Computed values

## Li₃ZnGa₂ [I4₁/amd, no. 141]
r²SCAN results
plasma frequency anisotropy ω_p,mid/ω_p,max along the principal axes: 1

## CaIn₅Sn₂ [P4/mmm, no. 123]
PBEsol results
ω_ln: 6.0 meV
λ_L (clean limit): 40 nm
ξ_clean: 118 nm
superconducting gap variation over the Fermi surface: 27 %
λ × mean-squared phonon energy: 75 meV²

## Y₄N₂S₃ [R-3m, no. 166]
r²SCAN results
crystallographic density D_x: 4.36 g/cc
energy above the convex hull of competing phases: 235 meV/atom
cohesion energy: 5.88 eV per atom
DOS at the Fermi level: 0.35 per eV per atom

## SrBePF [P4/nmm]
r²SCAN results
magnetic moment: 0.00 Bohr magnetons per atom